DFT results

* ZnSiN2 (R3m), (11-20) surface, 7.6 Å film: DFT (PBEsol) computed band gap 1.25 eV
* hexagonal LiAg(10-10) (P63/mmc, #194), 7.6 Å thick: PW91 computed band gap 0.00 eV
* rhombohedral AlBN2(11-20) (R3m, #160), 5.7 Å thick: HSE06@PBE computed band gap 3.88 eV
* D022 VAl3 (I4/mmm), (100) surface, 5.7 Å film: vdW-DF computed band gap 0.00 eV
* trigonal ordered ZnS0.5Se0.5 (P3m1, #156): DFT-LDA computed band gap 1.43 eV
* Na2PtO2 (Immm), (010) surface, 4.6 Å film: HSE06@PBE (remark: doubtful: the step to a band edge, which was taken from another method's bands, may not hold here) computed band gap 1.46 eV
* monoclinic ordered Hf0.5Zr0.5O2 (Pc, #7): DFT (PBEsol) computed band gap 3.69 eV
* trigonal SnSi5(11-20) (P3m1, #156), 8.0 Å slab, dangling bonds saturated with H: HSE06@PBE computed band gap 1.79 eV
* cubic ZnO(110) (F-43m, #216), 4.9 Å thick: PBE0@PBE computed band gap 3.90 eV [measured: bulk ZnO (zinc blende, F-43m): band gap = 3.27 eV]
* tetragonal AuCuFe2Bi2(001) (P-4m2, #115), 22.7 Å thick: DFT (PBEsol) computed band gap 0.00 eV
* monoclinic Hf2ZrSTeSe4 (Cm, #8): optB88-vdW computed band gap 0.16 eV
* monoclinic NbSb3O10 (Cm, #8): HSE06@PBE computed band gap 2.82 eV
* LaCoAl4 (Pmma), (001) surface, 20.8 Å film: DFT (PBE) computed band gap 0.00 eV
* monoclinic ordered Mg0.5Cd0.5Cl2 (C2/m, #12), sheet, 1 ML: HSE06@PBE computed band gap 5.58 eV
* CdZnO2 (P3m1), (11-20) surface, 6.9 Å film: HSE03 computed band gap 1.99 eV
* monoclinic KSb2(010) (C2/m, #12), 8.4 Å thick: HSE06@PBE computed band gap 0.69 eV